formula; space group; system; theory; remark; formation energy of the most stable exchange antisite pair [eV]
Ni9Mg2Nd; R-3m, #166; -; DFT-r2SCAN; -; 0.86
AuMg2Y; Cmcm, #63; -; DFT-r2SCAN; -; 1.05
B2 rhodium aluminide; Pm-3m, #221; -; DFT-r2SCAN; -; 4.33
AlFe6Mn; Cmmm, #65; -; DFT-r2SCAN; -; -0.01
TaRu3; Pm-3m; -; DFT-r2SCAN; -; 1.04
GaNbSc; P4/nmm, #129; -; DFT-r2SCAN; -; 1.41
MoIr2; C2/c; elements: metals; DFT-r2SCAN; -; -0.02
manganese ditelluride; Pnnm, #58; -; DFT-r2SCAN; another defect is cheaper; 2.64